Compound, Symmetry, Theory, Mode-averaged Grüneisen parameter at 300 K calculated with the PBEsol functional, PBEsol temperature derivative of pressure at constant volume at 300 K [MPa/K]
BaB2C4, No. 40, "PBEsol, quasi-harmonic to first order", 0.79, 1.22